Calculated properties

| compound | system | theory | remark | result |
|---|---|---|---|---|
| Mo at the Σ5 (210)[001] symmetric tilt grain boundary in fcc Rh | substituting for Rh 1.8 Å from the boundary plane, one solute atom per 0.81 nm² | r2SCAN | this method missed its lab check | segregation energy relative to a substitutional site in bulk Rh (negative = favorable segregation) 0.11 eV |
| S at the Rh/TiN coincidence phase boundary with (111) planes facing each other and N-terminated TiN | one solute atom per 1.00 nm², with TiN strained -0.4% and -0.4% to fit a 16:13 surface-cell match at 13.9° rotation | r2SCAN | not checked against measurements; an idealized interface, with no sites tried inside the TiN | lowest segregation energy, referenced to a substitutional site in bulk Rh (negative values favour segregation) -1.29 eV |
| S at the Rh/α-Al2O3 coincidence phase boundary, (111) plane of Rh against the Al-terminated (0001) plane of α-Al2O3 | substituting on the most compressed Rh site, one solute atom per 0.75 nm², matched at 3:1 surface cells, rotated by 30°, Al2O3 strained by -2.2% and -2.2% | r2SCAN | not checked against measurements; an idealized interface, with no sites tried inside the Al2O3; the cell's two interfaces act on each other across the thin layer; the host has moments that may be an artifact | segregation energy relative to a substitutional site in bulk Rh (negative = favorable segregation) -1.15 eV |